1. amorphous Si$_2$N$_2$O surface terminated with 1.7 NH$_2$, 3.4 OH and 3.4 NH groups per nm², SiH3Cl adsorbed, 1.18 nm² of surface per supercell: transition-state theory on r²SCAN+rVV10 (remark: not checked against measurements; one patch of a glass that a learned potential made; the slab has a lower form) Arrhenius parameter E$_a$ of molecular desorption at 250 °C 0.33 eV, log10 of the prefactor of molecular desorption in s⁻¹ at 250 °C 15.7, common logarithm of k$_{des}$ in s⁻¹ for the molecularly adsorbed species leaving intact at 150 °C 11.8, common logarithm of k$_{des}$ in s⁻¹ for the molecularly adsorbed species leaving intact at 250 °C 12.5, common logarithm of k$_{des}$ in s⁻¹ for the molecularly adsorbed species leaving intact at 350 °C 13.0
2. bond scission in a free Ta(NH$_2$)$_3$ molecule to form Ta(NH$_2$)$_2$ and NH$_2$: B2GP-PLYP-D3(BJ)//ωB97X-D3(BJ) (remark: not checked against measurements) bond dissociation energy (BDE) at 0 K 4.32 eV
3. the reaction COH* → CO* + H* on Si-terminated C49-TiSi2(021) (axes a < c < b): optB88-vdW//rev-vdW-DF2 (remark: not checked against measurements) reaction energy for separately adsorbed reactants and products -0.73 eV
4. the reaction Al(CH3CH(CH2)CH3)(iPr-amd)* → Al(iPr-amd)* + CH3CH(CH2)CH3* on Al/Ni-terminated NiAl(110), iPr-amd: N,N'-diisopropylacetamidinate: rev-vdW-DF2 (remark: this method puts whole depositions too far uphill) reaction energy for separately adsorbed reactants and products 0.42 eV
5. Si(110) covered with hydrogen except at the reacting site, band of the symmetric Si-H stretch of SiH3 bonded to Si (one mode per cell) at the reacting site before the step SiH3* → SiH* + H2(g) (at two bonded surface atoms (Si-SiH3 and Si-H)), computational cell 1.3 nm² in area: rev-vdW-DF2 (remark: not checked against measurements) infrared intensity per cell for polarization perpendicular to the surface 28 km/mol
6. bare Ru(0001), O atom (in CO; bonded to C; one of 2 alike) of the adsorbed product of the step W(CO)5* → W(CO)4* + CO* (earlier: W(CO)6 dissociates at its bond to CO), coverage 0.99 per nm²: PBEsol ΔSCF on r²SCAN+rVV10 geometries (remark: its lab check passed, but had no case like this; the product may have lower forms) O 1s core-electron binding energy (CEBE) from E$_F$ on a scale anchored to one measured line 531.75 eV
7. MoP (molybdenum monophosphide) in No. 187, free-standing 1.11 nm thick (0001) film, 7 atomic layers, Mo-terminated on both sides, ordered N adlayer of 5.5 atoms/nm² on the top surface, T = 300 K, transport along [11-20]: PBEsol + non-self-consistent spin-orbit coupling on rescaled r²SCAN geometries (remark: not checked against measurements) G$_{ball}$/W (ΔE$_F$ = -0.2 eV) 7.37 G₀/nm, G$_{ball}$/W (ΔE$_F$ = -0.1 eV) 6.98 G₀/nm, G$_{ball}$/W (ΔE$_F$ = +0.1 eV) 6.14 G₀/nm, G$_{ball}$/W (ΔE$_F$ = +0.2 eV) 5.12 G₀/nm
8. an adatom of Pd on free-standing monolayer InSe: r²SCAN+rVV10 (remark: such values missed their lab check) (+1/0) level relative to the valence band maximum -0.16 eV, (+1/0) level's depth below the conduction band minimum 2.23 eV, position of the +1/0 defect transition level relative to E$_{vac}$ -6.42 eV, (0/-1) level relative to the valence band maximum 2.43 eV, (0/-1) level's depth below the conduction band minimum -0.35 eV, position of the 0/-1 defect transition level relative to E$_{vac}$ -3.84 eV
9. GaN (wurtzite), Y content 33.3% of cation sites, (0001) film, +3% biaxial strain, one Ga$_{32}$Y$_{16}$N$_{48}$ SQS, single-domain: r2SCAN meta-GGA (remark: the same calculation in r2SCAN+rVV10 missed its lab check) out-of-plane d$_{33}$,f of a substrate-clamped film 11.13 pm/V
10. a-InGaZnO$_4$ (cooling rate 270 K/ps), O atom (bonded to 2 In and 2 Zn; 3.78 Å from the defect) at interstitial H (charge -1; as H on metal; nearest metals In at 1.8 Å, Zn at 2.0 Å, Zn at 2.5 Å, Ga at 3.2 Å and Zn at 3.2 Å): LAK on r²SCAN geometries (remark: such values missed their lab check; a learned potential made the glass; usually not the lowest form at this charge; includes a lasting rearrangement of the glass) C_Q (e²qQ/h) of ¹⁷O 4.16 MHz
11. the gas-phase dissociative ionization e⁻ + NiCpH → NiCp + H⁺ + 2 e⁻: CCSD(T)//ωB97X-D3(BJ) (remark: not checked against measurements) 0 K thermochemical threshold energy 16.36 eV
12. Hf(NH$_2$)(HI)I$_3$/HfN(100) with mixed Hf/N termination: rev-vdW-DF2 (remark: the program warned about an electronic state) shortest interfacial Hf–N bond, adsorbate Hf to surface N 2.18 Å, minimum Hf-Hf bond length between adsorbate and surface 3.17 Å, shortest interfacial I–Hf bond, adsorbate I to surface Hf 2.96 Å, shortest interfacial N–Hf bond, adsorbate N to surface Hf 2.25 Å, r$_{max}$(Hf–I), adsorbate-internal bonds 3.26 Å, I–H bond length in the adsorbate 1.64 Å